Computed values

Compound & Symmetry & Case & Functional & Remark & Result \\
\hline
Ca2In3 & Fdd2 & Zn substituting for In (site 1 of 2), 1 in 18 & HSE06 & - & near-Fermi-level density of states (DOS, window half-width ≈ 0.4 eV) 0.394 states/eV per atom \\
Nb2Pt9Al & P4/mmm, tetragonal & point defect Zn_Pt (site 3 of 4), on 1 of 18 sublattice sites & r²SCAN & - & lattice parameter along the a axis 3.955 Å; unit cell dimension c 11.78 Å; ⟨dNN⟩ (dopant site, 12-fold coordination) 2.779 Å; relative change in volume per atom -0.271 % \\
LaTlI & P-3m1 & sheet, 1 layer & r2SCAN+D3(BJ) & - & energy of cleavage 0.21 J/m^2 \\
FrCuCl3 & C2/c & Br substituting for Cl (5-fold site), 1 in 18 & SOGGA & - & net spin magnetisation per cell 5.999 μ_B; maximum local spin moment 0.503 μ_B \\
PbCdSe2 & P63mc & - & HSE06@PBE & - & computed band gap Eg 1.65 eV \\
Pt4Cu3 & I4/mmm, tetragonal & point defect Ga_Pt (site 1 of 2), on 1 of 20 sublattice sites & r2SCAN+SOC & - & near-Fermi-level density of states (DOS, window half-width ≈ 0.4 eV) 0.708 states/eV per atom \\
L10 VIr & - & point defect Mg_V, on 1 of 16 sublattice sites & MACE-MPA-0 (machine-learned potential) & - & substitution energy E_sub 0.59 eV \\
Mg3HgO2S2 & C2 & - & TPSS & doubtful & hole conductivity effective mass (directional harmonic mean) 3.332 m_e \\
HfCoSi(100) slab & P4/nmm, tetragonal & 5.5 Å thick film & BEEF-vdW & - & work function 4.34 eV \\
PtNi2 & Cmcm, orthorhombic & - & MS-B86bl & - & magnetic moment 0.64 μ_B/atom \\
SrHOI & C2/m, monoclinic & point defect Rb_Sr, on 1 of 8 sublattice sites & PBEsol+D3(BJ) & doubtful & net spin magnetisation per cell 0.169 μ_B; maximum local spin moment 0.043 μ_B \\
YWN2 & Pnma & (001) surface, 5.2 Å film & BEEF-vdW & doubtful: it includes the strain energy of another functional's geometry & surface formation energy 2.46 J/m^2 \\
Co2NiAg & I4/mmm & (100) surface, 3.6 Å film & r²SCAN & - & near-Fermi-level density of states (DOS, window half-width ≈ 0.2 eV) 0.637 states/eV per atom; spin polarization near the Fermi level -42.52 %; maximum local spin moment 2.122 μ_B \\
TiW3 & Fm-3m, cubic & - & r2SCAN+SOC & - & near-Fermi-level density of states (DOS, window half-width ≈ 0.2 eV) 0.793 states/eV per atom; average Fermi velocity 5.567 10⁵ m/s \\
PtGe2 & Pnnm, orthorhombic & point defect Zn_Pt, on 1 of 8 sublattice sites & PBEsol & - & lattice parameter along the a axis 5.788 Å; b-axis lattice constant 6.223 Å; unit cell dimension c 2.915 Å; ⟨dNN⟩ (dopant site, 6-fold coordination) 2.570 Å; relative change in volume per atom 0.256 % \\
MgZn4Se4Te & Cm, monoclinic & point defect V_Se⁰ (site 4 of 4), 30-atom cell, μi = μi(pure element) & r²SCAN & - & energy of formation 3.99 eV \\